Q: What does DFT-PBEsol give for NbScO$_{4}$ [C2/m]?
A: The mean electron effective mass is 1.00 electron masses.

Task: estimate the r2SCAN+D3(BJ)-ATM result for the (100) face of WTi$_{2}$B$_{2}$ [P4/mbm] (d$_{slab}$ = 6.0 Å).
Answer: surface energy 3.80 J/m²